compound  symmetry  system  functional  remark  result
tetragonal Ca<sub>2</sub>Ir<sub>3</sub>RhSn<sub>4</sub>  #115  neutral Sn vacancy (site 1 of 3), 30-atom simulation cell  SG4  -  DOS near E<sub>F</sub> (about ±0.4 eV) 0.491 states/eV per atom
trigonal Mo<sub>3</sub>S<sub>3</sub>Se<sub>2</sub>Te  #156  As at the Te position, substitution level 1/4  rVV10  -  ΔE<sub>sub</sub> 0.2 eV
rhombohedral CrCsTe<sub>2</sub> (11-20)  #166  8.3 Å slab  DFT-PBEsol  -  workfunction 3.2 eV
tetragonal Al<sub>6</sub>FeMnSc<sub>8</sub>  #139  -  DFT-r2SCAN  -  mass per unit volume 3.462 g/cm3; average nearest-neighbor distance ⟨d<sub>NN</sub>⟩ 2.897 Å; a-axis lattice constant 4.717 Å; c lattice constant 27.26 Å; average distance from Fe to its 8 nearest neighbors 2.849 Å; average distance from Mn to its 8 nearest neighbors 2.849 Å
Co2NiSi3  P-3m1  (10-10) surface, 13.5 Å film  DFT-r2SCAN  -  average nearest-neighbor distance ⟨d<sub>NN</sub>⟩ 2.310 Å; vertical distance between the film's topmost and bottommost nuclei 12.47 Å; smallest interatomic separation 2.194 Å
orthorhombic AlIn<sub>3</sub>N<sub>6</sub>Sc<sub>2</sub>  #25  O at the N position (site 4 of 6), substitution level 1/12  DFT-PBEsol  -  ΔE<sub>sub</sub> -2.0 eV
gamma′-trinickel aluminide  -  Pb at the Ni position, 16.7% Pb doping  HSEsol  -  DOS near E<sub>F</sub> (about ±0.4 eV) 0.298 states/eV per atom; near-E<sub>F</sub> spin polarization 9.35 %; net μ<sub>spin</sub> per cell 0.581 μ_B; largest on-site spin moment 0.493 μ_B
triclinic Mg<sub>3</sub>P<sub>2</sub>S<sub>9</sub>Te<sub>10</sub>Zn<sub>18</sub>  #1  intermediate pair  DFT-r2SCAN  doubtful: the k-mesh, or the interpolation on it, may be too coarse  pair interaction energy (negative = attractive) 0.042 eV
rhombohedral LuPo<sub>2</sub>Tl  #166  -  DFT-HSE06  -  a-axis lattice constant 4.497 Å; c lattice constant 24.86 Å; mass per unit volume 9.124 g/cm3; average nearest-neighbor distance ⟨d<sub>NN</sub>⟩ 3.236 Å; smallest interatomic separation 3.142 Å
Pt2Cu  R-3m  (0001) surface, 13.2 Å film  DFT-r2SCAN  -  calculated band-gap energy 0.0 eV
monoclinic Ba<sub>3</sub>Ga<sub>4</sub>Si<sub>2</sub>  #12  -  DFT-PBEsol  -  DOS near E<sub>F</sub> (about ±0.4 eV) 0.511 states/eV per atom
Hf5Ru4In  P4/mmm  -  SCAN+rVV10  -  DOS near E<sub>F</sub> (about ±0.2 eV) 0.394 states/eV per atom
rhombohedral BaMnO<sub>8</sub>S<sub>2</sub>  #148  neutral O vacancy (3-fold site), 36-atom simulation cell  DFT-HSE06  -  calculated largest E<sub>g</sub> near the Fermi energy 5.852 eV; calculated ε(lowest unoccupied) − ε(highest occupied) 5.852 eV; net μ<sub>spin</sub> per cell 15 μ_B; largest on-site spin moment 4.453 μ_B
orthorhombic BaIn<sub>2</sub>Ir (001)  #63  4.0 Å slab  DFT-r2SCAN  -  calculated band-gap energy 0.0 eV
pyrite palladium pernitride  -  -  DFT-PBEsol  -  a-axis lattice constant 4.848 Å; mass per unit volume 7.836 g/cm3; average nearest-neighbor distance ⟨d<sub>NN</sub>⟩ 1.569 Å; smallest interatomic separation 1.295 Å
Mg2Cd2AsSe2I  P1  -  PET-OMat-S (machine-learned potential)  -  polycrystalline shear wave velocity 1.791 km/s; Debye temperature Θ<sub>D</sub> from the average sound velocity 190.5 K